First-principles data

- trigonal Ge6SiC in P3m1, trigonal: DFT (LDA) min. optical phonon freq. at Γ (imag. as negative) 54.62 cm-1